Calculated properties

When hexagonal Sc3As2Se (space group P63/mmc) is calculated with PET-OMat-S (machine-learned potential), the lowest optical phonon frequency at Γ (imaginary shown as negative) is 56.96 cm-1.

When IrCo2Ni2Si10 (space group R3m) is calculated with MACE-MPA-0 (machine-learned potential), the mean atomic volume is 13.6 Å3/atom.

When La2TiZnAs2O2 (space group P-4m2) (-1.5% uniaxial strain along [100]) is calculated with PBEsol, the mean atomic volume is 18.5 Å3/atom.

We ran PET-OMat-S (machine-learned potential) on monoclinic Li2NiBr5 (space group Cm) (under biaxial strain of -0.8% in the (010) plane) and found that its elastic strain energy is 0.183 meV atom⁻¹ and its direction-averaged in-plane stress σip (positive for tension) is -0.139 GPa.